Calculated properties

P21/c monoclinic phase of Hf₀.₅Zr₀.₅O₂ with Sr dopants at 9.38% of cation sites and charge-neutralizing O vacancies at 4.69% of sites, fully relaxed, single Zr₁₅Hf₁₄Sr₃O₆₁ SQS by LDA (remark: not checked against measurements) → one third of the trace of the optical dielectric tensor 4.96